Computed values

At the MS-PBEl level, rhombohedral V$_3$Mn$_4$Si (space group R$\bar{3}$m) (remark: doubtful) shows a total magnetic moment per atom of 0.1 μB per atom.